Formula  Symmetry  Theory  Lowest optical phonon at the zone centre (negative if imaginary) [cm⁻¹]
NaLi<sub>2</sub>YP<sub>2</sub>  P-3m1  MACE-MPA-0 (machine-learned potential)  134.2